Q: What does DD-RSH-CAM give for NaSi2N3 (space group Cmc21)?
A: The calculated E_g^dir − E_g (DD-RSH-CAM) is 0.08 eV.

Q: What does DD-RSH-CAM with spin-orbit coupling give for BeGeAs2 (space group I-42d)?
A: The calculated E_g^dir − E_g (DD-RSH-CAM) is 0.37 eV.

Q: What does DD-RSH-CAM with spin-orbit coupling give for Ba2Bi2O5 (space group P21/c)?
A: The calculated E_g^dir − E_g (DD-RSH-CAM) is 0.04 eV.

Q: What does DD-RSH-CAM with spin-orbit coupling give for monoclinic Ba5Nb2O9(O2) (space group C2/c, no. 15)?
A: The calculated E_g^dir − E_g (DD-RSH-CAM) is 0.00 eV.

Q: What does DD-RSH-CAM with spin-orbit coupling give for LiSrCdAsS (space group P-3m1)?
A: The calculated E_g^dir − E_g (DD-RSH-CAM) is 0.00 eV.

Task: estimate the DD-RSH-CAM with spin-orbit coupling result for triclinic CaTh4(AsO4)6 (space group P1, no. 1).
Answer: calculated E_g^dir − E_g (DD-RSH-CAM) 0.03 eV

Task: estimate the DD-RSH-CAM with spin-orbit coupling result for trigonal PbBAsO5 (space group P31, no. 144).
Answer: calculated E_g^dir − E_g (DD-RSH-CAM) 0.17 eV

Q: What does DD-RSH-CAM with spin-orbit coupling give for hexagonal NaAg3Ge2O6 (space group P6322, no. 182)?
A: The calculated E_g^dir − E_g (DD-RSH-CAM) is 0.13 eV.

Task: estimate the DD-RSH-CAM with spin-orbit coupling result for trigonal ThHf2S6 (space group P-31m, no. 162).
Answer: calculated E_g^dir − E_g (DD-RSH-CAM) 0.44 eV

Q: What does DD-RSH-CAM with spin-orbit coupling give for Cd3ZnO4 (space group R32)?
A: The calculated E_g^dir − E_g (DD-RSH-CAM) is 0.00 eV.

Task: estimate the DD-RSH-CAM with spin-orbit coupling result for monoclinic Li4CuGaSe4 (space group P21/m, no. 11).
Answer: calculated E_g^dir − E_g (DD-RSH-CAM) 0.00 eV

Q: What does DD-RSH-CAM with spin-orbit coupling give for rhombohedral V2W3O14 (space group R-3m, no. 166)?
A: The calculated E_g^dir − E_g (DD-RSH-CAM) is 0.00 eV.

Q: What does DD-RSH-CAM with spin-orbit coupling give for monoclinic ordered In0.2Al0.8N (space group P21, no. 4)?
A: The calculated E_g^dir − E_g (DD-RSH-CAM) is 0.00 eV.

Task: estimate the DD-RSH-CAM with spin-orbit coupling result for tetragonal AgInSi2As4 (space group I-4, no. 82).
Answer: calculated E_g^dir − E_g (DD-RSH-CAM) 0.00 eV

Task: estimate the DD-RSH-CAM result for hexagonal lithium borocarbide (space group P63/mmc, no. 194).
Answer: calculated E_g^dir − E_g (DD-RSH-CAM) 0.32 eV

Q: What does DD-RSH-CAM with spin-orbit coupling give for zinc aluminate spinel (space group Fd-3m, no. 227)?
A: The calculated E_g^dir − E_g (DD-RSH-CAM) is 0.00 eV.

Q: What does DD-RSH-CAM with spin-orbit coupling give for beta-sodium metagallate?
A: The calculated E_g^dir − E_g (DD-RSH-CAM) is 0.00 eV.

Task: estimate the DD-RSH-CAM with spin-orbit coupling result for trigonal BaMgO2 (space group P3121, no. 152).
Answer: calculated E_g^dir − E_g (DD-RSH-CAM) 0.11 eV

Task: estimate the DD-RSH-CAM result for hexagonal ScAl3C3 (space group P63/mmc, no. 194).
Answer: calculated E_g^dir − E_g (DD-RSH-CAM) 1.57 eV

Q: What does DD-RSH-CAM with spin-orbit coupling give for orthorhombic thallic fluoride (space group Pnma, no. 62)?
A: The calculated E_g^dir − E_g (DD-RSH-CAM) is 0.00 eV.

Task: estimate the DD-RSH-CAM with spin-orbit coupling result for GaAl3Te5 (space group R32).
Answer: calculated E_g^dir − E_g (DD-RSH-CAM) 0.05 eV

Task: estimate the DD-RSH-CAM with spin-orbit coupling result for rhombohedral Ti2OsIr2Ge2 (space group R3m, no. 160).
Answer: calculated E_g^dir − E_g (DD-RSH-CAM) 0.49 eV

Task: estimate the DD-RSH-CAM result for hexagonal boron nitride (space group P63/mmc, no. 194).
Answer: calculated E_g^dir − E_g (DD-RSH-CAM) 0.75 eV

Task: estimate the DD-RSH-CAM with spin-orbit coupling result for monoclinic SiTeS (space group P21/c, no. 14).
Answer: calculated E_g^dir − E_g (DD-RSH-CAM) 0.08 eV